DFT results

crystal & theory & remark & height of F above the clean surface's top atoms [Å] & displacement of F from the lattice site [Å] & distance from F to the nearest Co [Å] & distance from F to the nearest Si [Å] & Bader charge of F [e] & largest displacement of a host atom [Å] \\
\hline
one F-for-Si substitution 1.5 Å deep in CoSi$_2$(111) with Si termination & rev-vdW-DF2 & metastable, as the impurity lies over 1 eV lower away from the site & -1.46 & 0.44 & 2.15 & 2.46 & -0.72 & 0.19 \\